DFT results

We ran GGA-PBEsol on In5GaAs2P4 (#1) (ε_[010] = -2%, uniaxial) and found that its harmonic mean of the directional hole effective masses is 0.091 m_e, its total energy per atom referenced to zero strain is 2.842 meV per atom and its uniaxial stress σ (positive in tension) is -1.761 GPa.

When B2NP (P-6m2) is calculated with PBE+D3(BJ), the harmonic mean of the directional hole effective masses is 0.114 m_e, the modulus of rigidity (Hill average) is 46.20 GPa, the E_Hill is 118.8 GPa, the C11 is 446.9 GPa and the C12 is 231.8 GPa.

When W2Mo2S5Se3 (#8) (sheared by +6.75% between the [001] and [010] axes) is calculated with DFT-LDA, the harmonic mean of the directional hole effective masses is 0.758 m_e.

When the strontium hafnium oxide Sr3Hf2O7 (#139) (at the lattice parameters of Sr3Ti2O7) is calculated with RPBE, the harmonic mean of the directional hole effective masses is 1.335 m_e.